First-principles data

According to PBEsol on r²SCAN geometries, an interstitial Zn in organosilicate glass (SiCOH) with a methyl-to-Si ratio of 1 (charge state q = +2, electron chemical potential at midgap, average over the cells' most stable sites) (remark: not checked against measurements; the glass is a bond-switching model) has a dissolution energy relative to bulk Zn of 3.80 eV and a formation energy with μ_Zn set to the energy of an isolated Zn atom of 2.21 eV.
According to PBE0-D3(BJ) on r²SCAN+rVV10 geometries, one Ne atom in amorphous H$_{12}$Si$_{108}$ (a-Si:H, 10 at.% H) (lowest-energy site in one cell, centered 2.47 Å from the nearest atom of the pristine glass, shortest contact Ne–H 2.41 Å) (remark: not checked against measurements; a learned potential made the glass; bonds of the glass change) has a solution energy E$_{sol}$ (gas-phase reference, negative = bound) of 0.35 eV.
At the rev-vdW-DF2 on r²SCAN+rVV10 geometries level, one H2O molecule in a-Zr$_{2}$Al$_{2}$O$_{7}$ (lowest-energy site in one cell, centered 2.08 Å from the nearest atom of the pristine glass, shortest contact H–O 1.44 Å) (remark: not checked against measurements; a learned potential made the glass; for the intact gas, which may also react with the glass) shows a solution energy E$_{sol}$ (gas-phase reference, negative = bound) of -0.74 eV.
At the optB86b-vdW on r²SCAN geometries level, Ru on N's site in WN in Pm-3m (rich limits set by the pure elements or spontaneous vacancies, ignoring other compounds) (remark: not checked against measurements) shows a Ru impurity formation energy in the W-rich limit, referenced to bulk Ru of 1.82 eV and a Ru impurity formation energy in the N-rich limit, referenced to bulk Ru of 2.91 eV.
At the RPBE on r²SCAN geometries level, a zinc dopant on a silicon site (ZnSi) in nickel monosilicide in No. 62 (element-rich limits at μ$_{i}$ = μ$_{i}$(pure element) or where a vacancy formation energy reaches zero, other compounds neglected) (remark: not checked against measurements) shows a Zn impurity formation energy in the Ni-rich limit, referenced to bulk Zn of -0.46 eV and a Zn impurity formation energy in the Si-rich limit, referenced to bulk Zn of 0.47 eV.
At the r2SCAN meta-GGA level, interstitial F in TiSi in Pnma (most stable site, F next to 4 Ti and 4 Si, F taken from HF with release of H2) (remark: not checked against measurements) shows a solution energy E$_{sol}$ excluding zero-point energy of 2.26 eV and a ZPE-corrected solution energy of 2.21 eV.
At the r²SCAN+rVV10 on r²SCAN geometries level, Ru interstitial in a-ZrO$_{2}$ (charge state q = -1, electron chemical potential at midgap, average over the cells' most stable sites) (remark: not checked against measurements; a learned potential made the glass) shows a dissolution energy relative to bulk Ru of 4.30 eV and a formation energy with μ_Ru set to the energy of an isolated Ru atom of -2.37 eV.
At the RPBE on r²SCAN geometries level, a germanium dopant on a titanium site (GeTi) in titanium disilicide in No. 70 (element-rich limits at μ$_{i}$ = μ$_{i}$(pure element) or where a vacancy formation energy reaches zero, other compounds neglected) (remark: not checked against measurements) shows a Ge impurity formation energy in the Ti-rich limit, referenced to bulk Ge of 4.49 eV and a Ge impurity formation energy in the Si-rich limit, referenced to bulk Ge of 2.95 eV.